HSE06 gives Ag_Al in α-Al₂O₃ (charge -1, spin 1/2, about C1 symmetry, nucleus: O with 3 Al at 1.80 to 1.92 Å and 1 Ag at 2.27 Å, 2.27 Å from the atom with the most spin) a net p spin on the atom (in its PAW sphere) of 0.044 electrons.